Computed values

Ir2Cr in P-62m, (10-10) slab, 12.4 Å film / r2SCAN (remark: doubtful: it includes the strain energy of another functional's geometry) / surface energy per unit area 2.24 J m⁻²
La2Sr2O5 in Cmce, (001) slab, 10.2 Å film / r2SCAN / ionization potential 3.97 eV